DFT results

## YTaIr2Al intermetallic (I-4m2, No. 119)
DFT-r2SCAN results
worst-axis resistivity scaling figure of merit ρ_0 × λ: 18.7 ×10⁻¹⁶ Ω m²

## calcium scandium oxide CaSc4O6 (Cmcm, No. 63)
DFT-r2SCAN results
worst-axis resistivity scaling figure of merit ρ_0 × λ: 156 ×10⁻¹⁶ Ω m²

## titanium niobium germanide TiNbGe (P-62m, No. 189)
DFT-r2SCAN results
worst-axis resistivity scaling figure of merit ρ_0 × λ: 37.9 ×10⁻¹⁶ Ω m²

## Y6NiRh5 intermetallic (Cmmm, No. 65)
DFT-r2SCAN results
worst-axis resistivity scaling figure of merit ρ_0 × λ: 19.5 ×10⁻¹⁶ Ω m²